Computed values

At the hybrid DFT (HSE06) level, monoclinic SnCaGeO5 (#15) shows a ΔH_f of -2.1 eV/atom.
According to r2SCAN+rVV10, orthorhombic WCd2S4Cl2 (#21) has a ΔH_f of -0.8 eV/atom.
According to DFT (r2SCAN), trigonal Hf2N2S (#164) has a ΔH_f of -2.0 eV/atom.
According to DFT (r2SCAN), orthorhombic PbCaSr2O4 (#42) has a ΔH_f of -2.6 eV/atom.
At the r2SCAN+rVV10 level, orthorhombic ScHgKSe3 (#63) shows a ΔH_f of -1.3 eV/atom.
At the DFT (r2SCAN) level, orthorhombic NaPH2 (#44) shows a ΔH_f of -0.3 eV/atom.
At the DFT (r2SCAN) level, cubic PtTlSe (#198) shows a ΔH_f of -0.3 eV/atom.
At the DFT (r2SCAN) level, cubic IrLuLi2 (#216) shows a ΔH_f of -0.4 eV/atom.
According to DFT (r2SCAN), tetragonal Pd2CaP2 (#139) has a ΔH_f of -0.9 eV/atom.
According to DFT (r2SCAN), cubic Mg2LaLi (#225) has a ΔH_f of 0.0 eV/atom.
At the r2SCAN+rVV10 level, tetragonal HfRaSeS2 (#140) shows a ΔH_f of -2.1 eV/atom.
At the r2SCAN+rVV10 level, tetragonal Hg2SrBa2 (#127) shows a ΔH_f of -0.5 eV/atom.
At the DFT (r2SCAN) level, PbTeO3 (R3c) shows a ΔH_f of -1.1 eV/atom.
At the DFT (r2SCAN) level, cubic Os2TaHf (#225) shows a ΔH_f of -0.5 eV/atom.
Measurements on GaPO4 (trigonal, P3121) find a formation enthalpy of -1413 kJ/mol, or -2.441 eV/atom. According to DFT (r2SCAN), orthorhombic GaPO4 (#74) has a ΔH_f of -2.3 eV/atom.
According to DFT (r2SCAN), cubic Nb3ScH8 (#221) has a ΔH_f of -0.4 eV/atom.